Computed values

Zn3AgAu4Sr2 [C222, orthorhombic], Ni dopant on a Zn site (5-fold site), 1 in 9 by DFT (r2SCAN) -> DOS near EF (about ±0.4 eV) 0.397 states/eV per atom
NiV [P4/nmm, tetragonal], neutral Ni antisite on the vanadium site, 32-atom cell by DFT (r2SCAN) -> DOS near EF (about ±0.4 eV) 0.889 states/eV per atom, spin polarisation of the electronic states near the Fermi level -1.05 %, total spin magnetic moment of the cell 3.142 Bohr magnetons, maximum local spin moment 0.786 Bohr magnetons
RuLaK2O6 [Fm-3m, cubic], Ba dopant on a K site, 1 in 6 by DFT (r2SCAN) -> DOS near EF (about ±0.4 eV) 0.549 states/eV per atom
Zr3Ti3GaSb2 [P-62m] by DFT (LDA) -> DOS near EF (about ±0.4 eV) 0.639 states/eV per atom
MoTiSe2Te2 [P3m1, trigonal] by rev-vdW-DF2 -> DOS near EF (about ±0.4 eV) 0.508 states/eV per atom
Sc6GaZn [Amm2] by DFT (r2SCAN) -> DOS near EF (about ±0.4 eV) 1.292 states/eV per atom
AlB2-type molybdenum diboride, Al dopant on a B site, 1 in 16 by hybrid DFT (HSE06) -> DOS near EF (about ±0.4 eV) 0.372 states/eV per atom
Co3Fe2 [I4/mmm, tetragonal] by hybrid DFT (HSE06) -> DOS near EF (about ±0.4 eV) 0.218 states/eV per atom, spin polarisation of the electronic states near the Fermi level -4.55 %, maximum local spin moment 3.216 Bohr magnetons
Al3PdCo2Zr3 [P31m, trigonal] by v2-sregTM -> DOS near EF (about ±0.4 eV) 0.583 states/eV per atom
Au4Ta [C2/m, monoclinic], neutral Au vacancy (site 2 of 2), 30-atom cell by r2SCAN+SOC -> DOS near EF (about ±0.4 eV) 0.599 states/eV per atom
NiPtY2C [P4/mmm, tetragonal] by N12 -> DOS near EF (about ±0.4 eV) 0.507 states/eV per atom
ZrV2SnSe8 [C2] by HSE06+D3(BJ) -> DOS near EF (about ±0.4 eV) 0.146 states/eV per atom, spin polarisation of the electronic states near the Fermi level 58.28 %, maximum local spin moment 1.378 Bohr magnetons
Y8SiTe3Se3 [R-3m, rhombohedral], Br dopant on a Se site, 1 in 6 by hybrid DFT (HSE06) -> DOS near EF (about ±0.4 eV) 0.363 states/eV per atom
AlCuRh2 [P4/mmm, tetragonal], Ga dopant on an Al site, 1 in 8 by HSEsol -> DOS near EF (about ±0.4 eV) 0.594 states/eV per atom
TiTaCo2Al4 [Pmm2], neutral Co-on-Ta antisite, 32-atom cell by DFT-PBEsol -> DOS near EF (about ±0.4 eV) 0.588 states/eV per atom
Ba4As [R-3m, rhombohedral] by DFT-PBEsol -> DOS near EF (about ±0.4 eV) 1.367 states/eV per atom
InPdTi6 [Pm-3, cubic] by DFT-PBEsol -> DOS near EF (about ±0.4 eV) 1.273 states/eV per atom
Al4MoTi [I-4m2, tetragonal], neutral Al vacancy (next to 8 Al and 4 Ti), 48-atom cell by DFT-PBEsol (remark: doubtful: it relaxed to a cell whose proportions differ from the given one's by over 8%) -> DOS near EF (about ±0.4 eV) 0.636 states/eV per atom
Pt2Si3 [P63/mmc] by MS-B86bl -> DOS near EF (about ±0.4 eV) 0.267 states/eV per atom
Sc4SiAsS2 [P2/m, monoclinic] by TM -> DOS near EF (about ±0.4 eV) 0.283 states/eV per atom
MoNbAs4 [P2/m, monoclinic] by rSCAN -> DOS near EF (about ±0.4 eV) 0.340 states/eV per atom
NbCrPt6 [P4/mmm] by DFT-PBEsol -> DOS near EF (about ±0.4 eV) 0.792 states/eV per atom, spin polarisation of the electronic states near the Fermi level 55.06 %, maximum local spin moment 3.210 Bohr magnetons
Ti6O [C2/m, monoclinic], Bi dopant on a Ti site, 1 in 24 by DFT (r2SCAN) -> DOS near EF (about ±0.4 eV) 0.892 states/eV per atom
Pd6SiSb2 [P31m, trigonal] by hybrid DFT (HSE06) -> DOS near EF (about ±0.4 eV) 0.272 states/eV per atom
elemental tantalum [P63/mmc, hexagonal] by OFR2 -> DOS near EF (about ±0.4 eV) 0.752 states/eV per atom
Mo5Nb [C2/m, monoclinic], W dopant on a Nb site, 1 in 6 by DFT (r2SCAN) -> DOS near EF (about ±0.4 eV) 0.531 states/eV per atom
Hf2ZrInC [P4/mmm], neutral Hf vacancy, 30-atom cell by HSEsol -> DOS near EF (about ±0.4 eV) 0.391 states/eV per atom
InAuNi2 [P4/mmm, tetragonal], Ag dopant on an Au site, 1 in 8 by DFT (LDA) (remark: doubtful: the average over energy may be far from the value at the Fermi level itself, and can even change the other way) -> DOS near EF (about ±0.4 eV) 0.602 states/eV per atom
RhNiMo6 [Pm-3, cubic] by OFR2 -> DOS near EF (about ±0.4 eV) 1.152 states/eV per atom, Mo3Rh–Mo3Ni mixing energy (Pm-3n endmembers as reference) 7.180 meV/atom
Cu2LuO4 [I41/a, tetragonal] by DFT-PBEsol -> DOS near EF (about ±0.4 eV) 0.402 states/eV per atom, spin polarisation of the electronic states near the Fermi level 27.39 %, maximum local spin moment 0.227 Bohr magnetons
Sn2TiZrS4Se4 [P-1, triclinic] by optB88-vdW -> DOS near EF (about ±0.4 eV) 0.322 states/eV per atom
Pb3ZnSe4 [Pm-3m, cubic] by hybrid DFT (HSE06) (remark: doubtful) -> DOS near EF (about ±0.4 eV) 0.131 states/eV per atom